Formula & Space group & Case & Functional & Result \\
\hline
rhombohedral cadmium phosphorus triselenide (Cd$_2$P$_2$Se$_6$) & R$\bar{3}$ & - & r²SCAN+rVV10 & holes' distance to the next band at their edge 0.61 eV; electrons' least distance to the next band, among the states near their edge 0.80 eV; holes' least distance to the next band, among the states near their edge 0.25 eV; mean hole mass within the layers 0.62 mₑ \\
CuTe2Cl & P21/c & - & r²SCAN+rVV10 & hole mass in the heaviest direction 3.45 mₑ; holes' distance to the next band at their edge 0.11 eV; electrons' least distance to the next band, among the states near their edge 0.33 eV; holes' least distance to the next band, among the states near their edge 0.00 eV; hole mass in the lightest direction within the layers 1.41 mₑ; ratio of the heaviest to the lightest hole mass within the layers 1.1 \\
tetragonal Ag$_2$Si$_2$Yb & I4/mmm & - & r2SCAN meta-GGA & density 8.02 g/cm³; energy above competing phases -4 meV/atom; cohesive energy 3.78 eV/atom; states at Fermi level 0.46 per eV per atom \\
orthorhombic CuP$_3$Si$_4$ & Pmm2 & - & r2SCAN meta-GGA & density 3.03 g/cm³; energy above competing phases 18 meV/atom; cohesive energy 4.28 eV/atom; states at Fermi level 0.06 per eV per atom \\
Li2PbSn2 & I4/mmm & - & r²SCAN+rVV10 & formation energy -0.18 eV per atom \\
tetragonal NbO$_6$Sr$_2$Ti & I4/m & - & GGA-PBEsol & rise of pressure for each kelvin at fixed volume and 300 K by PBEsol 5.12 MPa/K; mismatch of the mean linear thermal expansion from 300 to 1000 K with 11 × 10⁻⁶/K by PBEsol 0.2 10⁻⁶/K \\
La3Sb & Pm-3m & - & r²SCAN+rVV10 & net magnetic moment 0.00 μB per atom \\
rhombohedral KO$_2$Sm & R$\bar{3}$m & - & r2SCAN meta-GGA & volume 17.1 Å³ per atom \\
orthorhombic InKSnTe$_4$ & I222 & - & r²SCAN+rVV10 & density 4.85 g/cm³; energy above competing phases 22 meV/atom; cohesive energy 3.00 eV/atom \\
ScPdH & P4/mmm & - & r2SCAN meta-GGA & density 6.60 g/cm³; energy above competing phases 167 meV/atom; cohesive energy 4.15 eV/atom; states at Fermi level 0.51 per eV per atom \\
tetragonal lithium aluminum disulfide (LiAlS$_2$) & I$\bar{4}$2d & - & HSE06 hybrid DFT & calculated least direct gap 4.55 eV \\
monoclinic AlClS$_4$Sb$_2$ & C2/m & - & r²SCAN+rVV10 & static dielectric constant 34.4 \\
tetragonal Ba$_2$Cd & I4/mmm & wavelength: 633, thickness: 10 & r2SCAN meta-GGA & least plasma energy over polarisations 3.08 eV; reflectance at 633 nm 58 %; plasmonic quality −ε1/ε2 at 633 nm 0.72; lightness L* 77; redness a* 3; yellowness b* 4 \\
hexagonal Ca$_2$Hg$_3$Mg$_3$Sb & P6$_3$/mcm & - & r2SCAN meta-GGA & formation energy -0.34 eV per atom \\
LiSeH & Cc & - & r²SCAN+rVV10 & volume 17.8 Å³ per atom \\
orthorhombic AlB$_2$Ru$_2$ & Cmmm & - & r2SCAN meta-GGA & volume 10.5 Å³ per atom \\